ordered Mg0.25Cd0.5Hg0.25Te (I-4, no. 82) / GGA-PBEsol / lattice constant a 6.488 angstrom / unit-cell parameter c 12.96 angstrom / calculated density 5.845 g/cm3 / mean nearest-neighbour distance 2.798 angstrom / average bond length from Cd to its 4 closest atoms 2.812 angstrom